| Crystal | Case | Functional | Remark | Result |
|---|---|---|---|---|
| clean W(100) | one impact of a neutral 15 eV He atom, incident along the normal, on a line that passes 0.35 Å from W 1.5 Å below the top and 1.87 Å from W 3.1 Å below the top, slab at 0 K, depths below the host's highest atom, negative above it | r2SCAN molecular dynamics | one trajectory, not a mean | depth of the projectile (at 17.8 fs) 0.17 Å; depth of the projectile (at 24.7 fs) -1.03 Å; depth of the projectile (at 27.4 fs) -1.61 Å; depth of the projectile (at 30 fs) -2.20 Å; depth of the projectile (at 35.1 fs) -3.37 Å |
| adsorbate-free monoclinic HfO₂(1̄11) | one impact of a neutral 75 eV Ar atom, incident along the normal, aimed at a point 0.1 Å from the highest Hf atom, on a line that passes 1.69 Å from O at the top and 0.10 Å from Hf 0.9 Å below the top, slab at 0 K, depths below the host's highest atom, negative above it | r2SCAN molecular dynamics | the pseudopotentials make the closest collision's repulsion too high; one trajectory, not a mean | depth of the projectile (at 0.7 fs) -3.52 Å; depth of the projectile (at 4.1 fs) -2.87 Å; depth of the projectile (at 7.5 fs) -2.22 Å; depth of the projectile (at 10.9 fs) -1.57 Å; depth of the projectile (at 14.4 fs) -0.92 Å; depth of the projectile (at 19.3 fs) -0.30 Å |
| F-terminated Si(100)-(2×1) (one F per dimer atom) | one impact of a neutral 25 eV Ar atom, incident along the normal, aimed at a point 0.1 Å from the middle of the widest gap between the top atoms, on a line that passes 1.89 Å from Si 1.2 Å below the top and 0.15 Å from Si 2.5 Å below the top, slab at 0 K, depths below the host's highest atom, negative above it | r2SCAN molecular dynamics | the slab is thin for this impact; one trajectory, not a mean | depth of the projectile (at 37.6 fs) 0.50 Å; depth of the projectile (at 46 fs) 1.12 Å; depth of the projectile (at 130.5 fs) 1.98 Å; depth of the projectile (at 256.5 fs) 2.70 Å; depth of the projectile (at 424.5 fs) 3.57 Å; depth of the projectile (at 550.5 fs) 3.37 Å |
| bare Pt(111) | one impact of a neutral 4 eV Xe atom, incident at 45° from the normal, on a line that passes 1.61 Å from Pt at the top and 1.20 Å from Pt at the top, slab at 0 K, depths below the host's highest atom, negative above it | r2SCAN molecular dynamics | one trajectory, not a mean | depth of the projectile (at 1.3 fs) -4.28 Å; depth of the projectile (at 27.2 fs) -3.83 Å; depth of the projectile (at 53.6 fs) -3.36 Å; depth of the projectile (at 80.1 fs) -2.90 Å; depth of the projectile (at 107.2 fs) -2.45 Å; depth of the projectile (at 130.8 fs) -2.17 Å |